Simulation summary

substrate-free ZrO2 film 6 cation layers thick, cut parallel to the (100) plane of the monoclinic P21/c crystal, 2x1 slab supercell without adsorbates by r2SCAN+rVV10 (remark: not checked against measurements) => surface energy (mean of both faces) 2.0 J/m2, energy relative to the bulk monoclinic (P21/c) phase 562.1 meV per cation, magnitude of the difference between its faces' vacuum levels 0.00 eV
free-standing rutile (P42/mnm) TiO2(110) slab with 4 cation layers, cell: 2×1, cell area: 38 Å², HF uptake: 4 per face per cell by r2SCAN on r2SCAN+rVV10 geometries (remark: not checked against measurements) => surface energy (mean of both faces, relative to the crystal and free HF at 0 K) -1.0 J/m2, energy change from the bare film (per HF taken up, negative if favorable) -0.946 eV
a free-standing (010) film of 6 cation layers cut from antipolar orthorhombic (Pbca) HfO2, indexed on a 10.0 × 5.2 × 5.0 Å cell, in-plane lattice relaxed, with areas as cut, bare by one-shot HSE06 on r2SCAN+rVV10 orbitals and geometries (remark: not checked against measurements) => surface energy (mean of both faces) 1.7 J/m2, energy relative to the bulk monoclinic (P21/c) phase 504.3 meV per cation, energy of the crystal that it was cut from relative to the bulk monoclinic (P21/c) phase 56.9 meV per cation
c-CeO2(111) (fluorite, Fm-3m, free-standing slab, 5 cation layers), clean slab by LDA on r2SCAN+rVV10 geometries (remark: not checked against measurements) => surface energy (mean of both faces) 1.0 J/m2, energy relative to the bulk cubic (fluorite, Fm-3m) phase 324.5 meV per cation, magnitude of the difference between its faces' vacuum levels 0.00 eV
(211)-oriented Mo3Al surface (space group Pm-3n), outer planes as cut: Al2Mo2/Mo2/Mo2/Al2Mo2 at depths of 0.0/0.5/1.5/2.0 Å by r2SCAN+rVV10//rev-vdW-DF2 (remark: not checked against measurements) => surface energy (at mid-range chemical potentials) 3.5 J/m2
CoSi2 (cobalt disilicide), (110) facet, CaF₂ structure, non-reconstructed, cut off-axis from (111), complete Si–Co–Si sandwich atop each terrace, step-edge termination with the third lowest PBEsol energy midway between the Si-rich and Co-rich limits, fewest neighbors on Co (4), 1 fewer Si per edge repeat than bulk and terraces account for by RPBE on rescaled PBEsol geometries (remark: not checked against measurements) => surface energy (chemical potentials midway between the pure elements' limits) 2.1 J/m2
freestanding (0001)-oriented film of wurtzite AlN (P63mc, 4 cation layers thick), 3 each of F⁻ and H⁺ adsorbed on the positive and negative surfaces, respectively, per 2×2 cell of 33 Å² by r2SCAN on r2SCAN+rVV10 geometries (remark: not checked against measurements) => surface energy (mean of both faces, relative to the crystal and free HF at 0 K) -0.1 J/m2, energy relative to the bulk wurtzite (P63mc) phase and free HF at 0 K -30.7 meV per cation
free-standing Hf0.5Zr0.5O2 slab (parent phase: polar orthorhombic Pca21, orientation: (100), cation layers: 6), P along c, Hf and Zr ordered on alternate planes, F substituted for 1 O per 26 Å² on each face, 2 F per O removed by r2SCAN on r2SCAN+rVV10 geometries (remark: not checked against measurements) => surface energy (mean of both faces, relative to the crystal and free HF and H2O at 0 K) -0.1 J/m2, energy relative to the bulk monoclinic (P21/c) phase and free HF and H2O at 0 K 35.6 meV per cation, energy of the crystal that it was cut from relative to the bulk monoclinic (P21/c) phase 54.6 meV per cation, energy change from the bare film (per O replaced by 2 F, taking up HF and giving off H2O, negative if favorable) -2.664 eV, vacuum level at the polarization's positive face minus that at its negative face -0.20 eV
freestanding MgO thin film with (210) surfaces and 16 cation layers derived from the Fm-3m rocksalt structure, cell: 2×1, cell area: 39 Å², H2O uptake: 2 per face per cell by PBEsol on r2SCAN+rVV10 geometries (remark: the same calculation in r2SCAN+rVV10 missed its lab check) => surface energy (mean of both faces, relative to the crystal and free H2O at 0 K) 0.3 J/m2, energy change from the bare film (per H2O taken up, negative if favorable) -1.825 eV
TiN (titanium(III) nitride) (space group Fm-3m), (223) facet, unreconstructed vicinal with (111) terraces ending in N, next-to-lowest-energy edge termination in PBEsol with chemical potentials halfway between their limits, least coordinated site 3-coordinate Ti, 1.3 N missing per repeat compared with bulk and terraces by RPBE on rescaled PBEsol geometries (remark: not checked against measurements; a single point with large forces left, so relaxing it would change the energy) => surface energy (chemical potentials midway between the pure elements' limits) 2.6 J/m2
Mo (molybdenum) (space group Im-3m), (833) facet, off-cut from (211), not reconstructed by LDA on rescaled PBEsol geometries (remark: not checked against measurements) => surface energy 3.5 J/m2; vs expt.: Mo (bcc, Im-3m): mean surface energy = 2.2 J/m²
free-standing rutile (P42/mnm) GeO2(101) slab with 5 cation layers, clean slab by r2SCAN+rVV10 (remark: not checked against measurements) => surface energy (mean of both faces) 2.1 J/m2, energy relative to the bulk rutile (P42/mnm) phase 597.2 meV per cation, magnitude of the difference between its faces' vacuum levels 0.00 eV
(310)-oriented CuAl surface (space group C2/m), outer planes as cut: Cu/Cu/Al/Cu at depths of 0.0/0.3/0.5/0.8 Å, axes: 12.1 × 4.1 × 6.9 Å by rev-vdW-DF2 (remark: not checked against measurements) => surface energy (at mid-range chemical potentials) 1.8 J/m2, surface energy (Al-poor limit) 1.8 J/m2, surface energy (Al-rich limit) 1.8 J/m2
Pt2Si (diplatinum silicide) (space group I4/mmm), (301) facet, outer planes as cut: Si/Pt/Pt/Si at depths of 0.0/0.3/1.0/1.3 Å, axes: 4.0 × 4.0 × 6.0 Å by RPBE//rev-vdW-DF2 (remark: not checked against measurements) => surface energy (at mid-range chemical potentials) 1.4 J/m2
Ru (elemental ruthenium) (space group P6_3/mmc), (40-43) facet, miscut from (10-11), no reconstruction, short first interlayer spacing on the terrace, lowest-energy step-edge termination (PBEsol), minimum coordination number 8 at Ru by r2SCAN+rVV10 on rescaled PBEsol geometries (remark: not checked against measurements) => surface energy 3.6 J/m2
HfSi (hafnium monosilicide) (space group Pnma), (201) facet, outer planes as cut: HfSi/Si/Si/HfSi at depths of 0.0/0.6/0.9/1.6 Å, axes: 6.9 × 3.8 × 5.2 Å by r2SCAN+rVV10//rev-vdW-DF2 (remark: not checked against measurements) => surface energy (at mid-range chemical potentials) 3.0 J/m2
(211)-oriented IrAl surface (space group Pm-3m) by optB88-vdW//rev-vdW-DF2 (remark: not checked against measurements) => surface energy 2.2 J/m2
NbAl3 (niobium trialuminide) (space group I4/mmm), (112) facet, axes: 3.8 × 3.8 × 8.6 Å by rev-vdW-DF2 (remark: not checked against measurements) => surface energy 1.9 J/m2
RhSi (rhodium monosilicide) (space group Pnma), (001) facet, outer planes as cut: Si/Si/Rh/Rh at depths of 0.0/0.7/1.7/2.3 Å, axes: 5.6 × 3.1 × 6.4 Å by r2SCAN+rVV10//rev-vdW-DF2 (remark: not checked against measurements) => surface energy (at mid-range chemical potentials) 2.6 J/m2
Ti (titanium) (space group P6_3/mmc), (01-16) facet, off-cut from (0001), not reconstructed by LDA on rescaled PBEsol geometries (remark: not checked against measurements) => surface energy 2.3 J/m2; vs expt.: Ti (Im-3m): mean surface energy = 1.7 J/m² (high temperature, near melting point)
Al3Ti (titanium trialuminide) (space group I4/mmm), (211) facet, outer planes as cut: Al/Al/Al/Ti at depths of 0.0/0.4/0.8/1.3 Å, axes: 3.8 × 3.8 × 8.6 Å by RPBE//rev-vdW-DF2 (remark: not checked against measurements) => surface energy (at mid-range chemical potentials) 1.5 J/m2
ZrSi2 (space group Cmcm), (011) surface, outer planes as cut: Si/Si/Zr/Si2 at depths of 0.0/0.4/0.6/1.1 Å, axes: 3.7 × 14.8 × 3.7 Å by rev-vdW-DF2 (remark: not checked against measurements; the surface reconstructs far from this termination) => surface energy (at mid-range chemical potentials) 1.8 J/m2, surface energy (Si-poor limit) 1.8 J/m2, surface energy (Si-rich limit) 1.8 J/m2
Rh (elemental rhodium) (space group Fm-3m), (553) facet, off-cut from (111), not reconstructed by RPBE on rescaled PBEsol geometries (remark: not checked against measurements) => surface energy 2.0 J/m2
freestanding ZnO thin film with (110) surfaces and 5 cation layers derived from the Fm-3m rocksalt structure, clean slab by LDA on r2SCAN+rVV10 geometries (remark: not checked against measurements; unsure, as the film's gap is nearly or fully closed in r2SCAN+rVV10) => surface energy (mean of both faces) 1.9 J/m2, energy relative to the bulk wurtzite (P63mc) phase 818.4 meV per cation, magnitude of the difference between its faces' vacuum levels 0.00 eV
Mo3Si (space group Pm-3n), (211) surface, outer planes as cut: Mo2/Mo2Si2/Mo2/Mo2 at depths of 0.0/0.5/1.0/2.0 Å by optB88-vdW//rev-vdW-DF2 (remark: not checked against measurements) => surface energy 2.7 J/m2
(001)-cut slab of θ-Al2O3 (C2/m) with 3 cationic layers and vacuum on both sides, hkl relative to a 11.8 Å × 2.9 Å × 5.6 Å cell, unpassivated by HSE06 on r2SCAN+rVV10 geometries (remark: not checked against measurements) => surface energy (mean of both faces) 1.9 J/m2, energy relative to the bulk α (corundum, R-3c) phase 725.4 meV per cation, energy of the crystal that it was cut from relative to the bulk α (corundum, R-3c) phase 44.9 meV per cation, magnitude of the difference between its faces' vacuum levels 0.66 eV
NiAl (nickel monoaluminide) (space group Pm-3m), (111) facet, outer planes as cut: Ni/Al/Ni/Al at depths of 0.0/0.8/1.7/2.5 Å by r2SCAN+rVV10//rev-vdW-DF2 (remark: not checked against measurements) => surface energy (at mid-range chemical potentials) 2.7 J/m2
β-Ga2O3(010) slab in vacuum (9 cation layers, bulk space group C2/m), hkl relative to a 12.2 Å × 3.0 Å × 5.8 Å cell, unpassivated by PBEsol on r2SCAN+rVV10 geometries (remark: not checked against measurements) => surface energy (mean of both faces) 1.5 J/m2, energy relative to the bulk β (C2/m) phase 351.2 meV per cation, magnitude of the difference between its faces' vacuum levels 0.00 eV
a free-standing (11-20) film of 8 cation layers cut from wurtzite (P63mc) GaN, bare by r2SCAN on r2SCAN+rVV10 geometries (remark: not checked against measurements) => surface energy (mean of both faces) 2.0 J/m2, energy relative to the bulk wurtzite (P63mc) phase 438.4 meV per cation, magnitude of the difference between its faces' vacuum levels 0.00 eV